Calculated properties

crystal; space group; theory; mean atomic volume [Å³/atom]
tetragonal Cd₂MgS₃; I4̄m2, No. 119; PET-OMat-S+D3(BJ) (machine-learned potential); 24